When an In atom (with a share of the trapped electrons; neighbours O at 2.11, 2.14, 2.16 and 2.24 Å; nearest metal In at 2.75 Å; 4.32 Å from the defect) at interstitial H (charge -1; as a hydroxyl; nearest metals Ga at 2.5 Å, In at 2.7 Å, Ga at 2.9 Å, In at 2.9 Å and Ga at 3.1 Å) in non-crystalline In–Ga–Zn oxide with [In]:[Ga]:[Zn] = 2:3:1 is calculated with HSE06 ΔSCF on r2SCAN geometries (remark: not checked against measurements; a learned potential made the glass; metals trap two of the electrons, and in HSE06 such forms are almost never as stable as charge +1; without the cell's charged background, about 0.2 eV higher per unit of positive charge), the In 3d BE shift vs. mean In BE of the defect-free film is -0.36 eV.
When an In atom (with a share of the trapped electrons; neighbours O at 2.13, 2.20, 2.22 and 2.37 Å; nearest metal In at 2.88 Å; 4.44 Å from the defect) at interstitial H (charge -1; as a hydroxyl; nearest metals In at 2.5 Å, Ga at 2.7 Å, In at 2.8 Å, In at 2.8 Å and In at 3.1 Å) in amorphous In-Ga oxide (In:Ga = 3:1) is calculated with HSE06 ΔSCF on r2SCAN geometries (remark: not checked against measurements; a learned potential made the glass; metals trap two of the electrons, and in HSE06 such forms are almost never as stable as charge +1; without the cell's charged background, about 0.2 eV higher per unit of positive charge), the In 3d BE shift vs. mean In BE of the defect-free film is -0.65 eV.